Computed values

| Formula | Case | Method | Result |
|---|---|---|---|
| gaseous Ph⁺ | singlet, cation of: phenyl radical | ωB97X-D3(BJ) | minimum C-C bond length 1.320 angstrom; greatest internuclear distance between two C atoms bonded to each other 1.426 angstrom; r(C–H) 1.083 angstrom |
| gaseous norbornadiene | name: bicyclo[2.2.1]hepta-2,5-diene | ωB97X-D3(BJ) | minimum C-C bond length 1.336 angstrom; greatest internuclear distance between two C atoms bonded to each other 1.553 angstrom; shortest C–H bond 1.092 angstrom; length of the longest C–H bond 1.101 angstrom |
| gaseous c-C4H2F4⁻ | doublet, anion of: 3,3,4,4-tetrafluorocyclobutene | ωB97X-D3(BJ) | minimum C-C bond length 1.454 angstrom; greatest internuclear distance between two C atoms bonded to each other 1.556 angstrom; r(C–H) 1.085 angstrom; r(C–F) 1.397 angstrom |